Simulation summary

aqueous [SiF5(H2O)]⁻, octahedral, singlet
functional: ωB97M-V/SMD//B3LYP-D4 with no outer waters
intrinsic atomic orbital charge on Si: 2.03 e
mean intrinsic atomic orbital charge per F ligand: -0.65 e
intrinsic atomic orbital charge on the water ligand: 0.20 e
intrinsic atomic orbital charge on the most positive H: 0.442 e

aqueous [Si(C2H3O2)2(OH)2], tetrahedral, singlet, ligand bound by 2 carboxyl O; ligand, in any protonation state: acetate
functional: ωB97M-V/SMD//B3LYP-D4 with no outer waters
intrinsic atomic orbital charge on Si: 1.97 e
mean intrinsic atomic orbital charge per acetate ligand: -0.52 e
mean intrinsic atomic orbital charge per hydroxide ligand: -0.46 e
intrinsic atomic orbital charge on the most positive H: 0.436 e